Q: What does r2SCAN+rVV10 give for C16H24Mn2N2O10 (space group P-1)?
A: The elastic stiffness constant C11 is 41.1 GPa, the elastic stiffness constant C12 is 25.6 GPa, the elastic stiffness constant C13 is 13.5 GPa, the elastic stiffness constant C22 is 54.4 GPa, the elastic stiffness constant C23 is 16.2 GPa and the elastic stiffness constant C33 is 41.5 GPa.

Q: What does r2SCAN+rVV10 give for ammonia borane (space group Cmc21)?
A: The ΔE(VB1–VB2) is 0.16 eV.

Task: estimate the r2SCAN result for Cs2WO4 (space group C2/m).
Answer: electron DOS mass mde 0.52 mₑ, conduction band effective density of states Nc at 300 K 9.3e+18 per cm³, energy separation to the next conduction band 0.27 eV, hole effective mass 16 mₑ, effective hole mass for density of states calculations 16 mₑ and Nv at 300 K 1.6e+21 per cm³

Q: What does r2SCAN give for LiAg2PuO4 (space group P2/m)?
A: The magnitude of the spin contribution to the plutonium magnetic moment in the presence of SOC is 2.48 μB.